First-principles data

At the r2SCAN+rVV10 level, CuCd2GaTe4 [I-42m, #121] shows a hole effective mass in the heaviest direction of 0.62 m_e, an energy separation between the highest and second-highest valence bands at the VBM k-point of 0.00 eV, a smallest energy separation to the next band among states near the valence band maximum of 0.00 eV and an absolute VBM offset between spin channels of 0.00 eV.

At the r2SCAN level, the (100) face of insoluble anhydrite (CaSO4) shows an IP of 7.8 eV.

At the r2SCAN level, Li2PdGa [F-43m, #216] shows a density of 5.71 g/cm^3, an energy relative to the most stable decomposition products of -22 meV atom⁻¹, an atomisation energy per atom of 3.06 eV/atom and an electronic DOS g(E_F) of 0.34 per eV per atom.

According to r2SCAN+rVV10, FeIn24Si11S36 [P1, #1] has a density of 3.95 g/cm^3, an energy relative to the most stable decomposition products of 112 meV atom⁻¹ and an atomisation energy per atom of 3.78 eV/atom.